| compound | space group | case | theory | remark | result |
|---|---|---|---|---|---|
| NaAlTe3 | Pnma | temperature: 600, bands: hse06, carriers: electrons, doping: 19 | AMSET without the carriers' screening of phonons (r2SCAN's bands fitted to HSE06's, with spin-orbit coupling) | - | n-type Seebeck coefficient S (10¹⁹ cm⁻³, 600 K, AMSET) -428 μV K⁻¹; maximum n-type power factor at 600 K (AMSET) 12.3 μW/(cm K²); n-type PF_max at 600 K (AMSET, best axis) 38.9 μW/(cm K²); n-type power factor anisotropy at 600 K (AMSET, best-axis peak over worst-axis value at the same doping) 134.6; ZT at optimal n-type doping (T = 600 K, assumed κ_L) 0.47 |
| ZnPo | F-43m | - | Boltzmann transport with scattering in proportion to the density of states (r2SCAN's bands fitted to HSE06's, with spin-orbit coupling) | - | thermopower of the undoped material at 300 K with DOS-proportional scattering -67 μV K⁻¹; p-type Seebeck coefficient S (10²⁰ cm⁻³, 300 K, DOS-proportional scattering) 39 μV K⁻¹ |
| LiAlSi | F-43m | - | r2SCAN | - | density ρ 1.99 g/cc; signed distance to the hull of all other phases (positive above) -102 meV/atom; atomization energy per atom 3.53 eV per atom |
| K2NiTe2 | Immm | - | r2SCAN+rVV10 | - | density ρ 4.27 g/cc; signed distance to the hull of all other phases (positive above) 36 meV/atom; atomization energy per atom 3.14 eV per atom |
| Tl2Hg2ZnS4 | C2/c | - | HSE06 | - | calculated bandgap 1.81 eV |
| NaLi3Cu2Sn2 | R3m | - | r2SCAN | - | B_0 50 GPa |
| CdGa24P24S | R3m | nonmagnetic calculation | r2SCANh | - | cell volume per atom 20.4 Å³ per atom |
| MgAl2SnSb4 | I-4 | temperature: 300 | derived from AMSET without the carriers' screening of phonons (r2SCAN's bands fitted to HSE06's, with spin-orbit coupling), and from the phonons' Boltzmann equation (r2SCAN+rVV10) | - | dimensionless figure of merit at 600 K, optimised over electron concentration, with the phonon thermal conductivity scaled from 300 K 0.26 |
| Zn2TaN3 | Cmc21 | temperature: 300 | Boltzmann equation in PET-MAD, on a structure that the potential relaxed and DFT didn't | - | off-diagonal fraction κ_OD/κ_L at 300 K (phonon Boltzmann transport, MLFF) 0.68 %; relative weight of the four-phonon channel in the scattering of phonons that carry heat, from MLIP-based Boltzmann transport at 300 K 6.7 %; MFP below which phonons contribute 50% of κ_lat at 300 K (ML potential, BTE) 138.2 nm; κ_ph(300 K) along a from Boltzmann transport with a machine-learned force field 25.06 W/(m·K); MLIP-BTE κ_l ∥ b at 300 K 28.03 W/(m·K); MLIP-based BTE lattice thermal conductivity along c at 300 K 30.18 W/(m·K) |
| Ta3V2CrC | Fd-3m | - | r2SCAN | the magnetic order is undecided | largest atom-resolved magnetic moment 0.26 Bohr magnetons; spontaneous magnetization 0.08 T; magnitude of the spin polarisation P at the Fermi energy 10 %; ferromagnetic stabilization energy relative to the lowest competing magnetic order 2 meV per magnetic atom |
| Li5BaYCdBiSb3 | P3m1 | (11-20) surface plane | r2SCAN | - | surface energy γ 0.59 J m-2 |
| LaScGe | P4/nmm | - | r2SCAN | - | formation energy per atom -0.82 eV per atom |
| BePt4S5 | P-4m2 | - | r2SCAN | - | density ρ 8.85 g/cc; signed distance to the hull of all other phases (positive above) 9 meV/atom; atomization energy per atom 4.80 eV per atom |
| CsAu | Fm-3m | - | r2SCAN | - | G-modulus 4 GPa; Young's modulus 11 GPa |
| chalcopyrite-type BeSiP2 | - | - | r2SCAN+rVV10 | - | formation energy per atom -0.45 eV per atom |
| TbCo3B2 | P6/mmm | - | r2SCAN+rVV10, from the Fermi surface | - | average plasma frequency 3.07 eV |
| ordered Ta0.5Nb0.5O2 | C2/m | - | r2SCAN | - | density ρ 6.90 g/cc; signed distance to the hull of all other phases (positive above) 59 meV/atom; atomization energy per atom 7.08 eV per atom |
| ErFeC | P42/mmc | (103) surface plane | r2SCAN | - | surface energy γ 1.80 J m-2 |
| CdSb2 | P21/c | - | AMSET without the carriers' screening of phonons (r2SCAN's bands fitted to HSE06's, with spin-orbit coupling) | - | p-type Seebeck coefficient S (10¹⁹ cm⁻³, 600 K, AMSET) 309 μV K⁻¹; polar optical phonon scattering rate of holes in the pure crystal at 600 K 41.0 per ps |
| MnCN2 | P63/mmc | - | r2SCAN | - | density ρ 3.48 g/cc; signed distance to the hull of all other phases (positive above) -12 meV/atom; atomization energy per atom 5.41 eV per atom |
| CaPrSiBr | R3m | - | HSE06 | 4f levels left out | calculated smallest direct gap 0.97 eV |
| rock-salt InTe | - | - | r2SCAN+rVV10 | - | smallest principal plasma frequency ħω_p 6.80 eV; second-largest principal plasma energy ħω_p as a fraction of the largest 1; planar-surface α_s 38 %; light transmittance τ_v of a layer of thickness 10 nm under daylight illumination 29 %; Q_LSP (−ε′/ε″) at 633 nm 0.00; R at 633 nm 29 % |
| L12 LiAl3 | - | spin-orbit: if heavy | linear response in r2SCAN | - | λ 0.38 |
| Ba4GaSb3O12 | I41/amd | - | r2SCAN+rVV10 | - | cell volume per atom 14.1 Å³ per atom |
| La3CCl3 | I4132 | - | r2SCAN | - | resistivity–MFP product 64.1 10⁻¹⁶ Ω m²; best-axis ρλ product 64.1 10⁻¹⁶ Ω m²; resistivity–mean free path product along the least favorable axis 64.1 10⁻¹⁶ Ω m²; majority-minus-minority spin polarisation of the current 0.00 % |
| Sn4O7 | P21/c | - | HSE06 | - | calculated smallest direct gap 1.61 eV |
| Mg6Ni5O12 | P31 | - | r2SCAN+U | - | density ρ 4.83 g/cc; signed distance to the hull of all other phases (positive above) 40 meV/atom |
| CaTa2O6 | P42/mnm | (103) surface plane | r2SCAN | - | surface energy γ 1.00 J m-2 |
| LaCrTeO6 | P-31c | - | r2SCAN+U | - | calculated bandgap 3.22 eV |
| BaCu3S3 | Pm-3n | element: Ba | r2SCAN, harmonic | - | min ω_opt(Γ) (r2SCAN, < 0 if imaginary) 42 cm⁻¹; max. phonon frequency at q = 0 (r2SCAN, without NAC) 385 cm⁻¹; ω_min at cell-doubling q-points (r2SCAN, negative if imaginary) 6 cm⁻¹; softest unstable phonon frequency calculated with the r2SCAN functional (negative, or 0 if there is none) 0 cm⁻¹; highest phonon frequency calculated with r2SCAN 385 cm⁻¹; phonon DOS centroid (r2SCAN) 164 cm⁻¹ |
| Cs2Rb2Mg3Br4Cl6 | Cmce | temperature: 300 | Boltzmann equation in PET-MAD, on a structure that the potential relaxed and DFT didn't | - | mean relative phonon linewidth at 300 K (BTE, machine-learning potential) 9.52 % |
| GeSeS | P21/c | - | vdW-DF-cx | - | magnetic moment per atom 0.00 Bohr magnetons per atom |